DFT results

r2SCAN+SOC predicts that tetragonal Cs2InI5 (space group P4/mmm, #123) has a conduction-band effective mass of 0.44 m_0.
optB88-vdW predicts that tetragonal Al2GeSe (space group I-42d, #122) (-2.4% (001) biaxial strain) (remark: doubtful) has a conduction-band effective mass of 0.36 m_0.
rev-vdW-DF2 predicts that rhombohedral HfSeHBr (space group R3m, #160) has a conduction-band effective mass of 0.61 m_0.
HISS+SOC predicts that triclinic Pb4Sb6S13 (space group P1, #1) (external pressure of 0.5 GPa) has a conduction-band effective mass of 0.34 m_0.
r2SCAN gives monoclinic Pb5HgS6 (space group C2/m, #12) (-1.6% (001) biaxial strain) a conduction-band effective mass of 0.22 m_0.
r2SCAN+D3(BJ) gives triclinic C7H5Br2NO2 (space group P-1, #2) (+2% [010] uniaxial strain, lateral dimensions fixed) (remark: doubtful) a conduction-band effective mass of 5.98 m_0.
r2SCAN predicts that monoclinic GaSbO4 (space group C2/m, #12) has a conduction-band effective mass of 0.25 m_0.
HSE06 predicts that monoclinic BaAgCrTe3 (space group P21/m, #11) (ferromagnetic) has a conduction-band effective mass of 0.76 m_0.
HSE06 predicts that trigonal BeCd2Se2Te (space group P3m1, #156) has a conduction-band effective mass of 0.14 m_0.
Experiment gives SiO2 (amorphous) an electron mass of 0.5 m_e (film, tunnelling effective mass, thermally grown thin oxide, Fowler-Nordheim tunnelling). r2SCAN gives monoclinic SiO2 (space group Cc, #9) a conduction-band effective mass of 0.55 m_0.
LAK gives ferroelectric LiTaO3 (applied [0001]–[11-20] shear of +2.25%) a conduction-band effective mass of 0.95 m_0.
HSE06+D3(BJ) gives monoclinic GeH3BCl5PPb (space group P21/m, #11) (external pressure of 1 GPa) a conduction-band effective mass of 1.02 m_0.